ZrMnAl (Amm2, no. 38) by r²SCAN -> magnetisation 0.26 T, spin polarisation at Fermi level 1 %
defect pyrochlore PbTcO3 by r²SCAN -> magnetisation 0.42 T, spin polarisation at Fermi level 96 %
Li4CeSc3Se8 (R-3m, no. 166) by r²SCAN -> magnetisation 0.033 T
Sr8In2Sn (Immm) by r²SCAN -> magnetisation 0.039 T, spin polarisation at Fermi level 4 %
BiNpBr6 (C2/m, no. 12) by r²SCAN+rVV10 -> magnetisation 0.17 T
W2MnFe5B2 (P4/mbm, no. 127) by r²SCAN -> magnetisation 0.095 T, spin polarisation at Fermi level -8 %
Eu3Pt2 (R-3, no. 148) by r²SCAN -> magnetisation 1.85 T, spin polarisation at Fermi level 44 %
La5Ir2Cu (I4/mcm, no. 140) by r²SCAN -> magnetisation 0.054 T, spin polarisation at Fermi level 12 %
NbW2Fe9 (R-3m, no. 166) by r²SCAN -> magnetisation 1.56 T, spin polarisation at Fermi level 6 %
ScMnFe4 (F-43m, no. 216) by r²SCAN -> magnetisation 1.80 T, spin polarisation at Fermi level -74 %
Cs2TlGdF6 (Fm-3m, no. 225) by r²SCAN -> magnetisation 0.35 T
Fe2Pd8In (C2/m, no. 12) by r²SCAN -> magnetisation 0.59 T, spin polarisation at Fermi level -44 %
Ni2MnPtO8 (P2/m, no. 10) by r²SCAN+U -> magnetisation 0.30 T, spin polarisation at Fermi level 100 %
CsCeVS4 (P21/m) by r²SCAN+rVV10 -> magnetisation 0.12 T
LiSrRu2O8 (C2/m, no. 12) by r²SCAN -> magnetisation 0.20 T, spin polarisation at Fermi level 100 %
Ag5Cr2Cl12 (C2/m, no. 12) by r²SCAN+U -> magnetisation 0.16 T, spin polarisation at Fermi level 0.0 %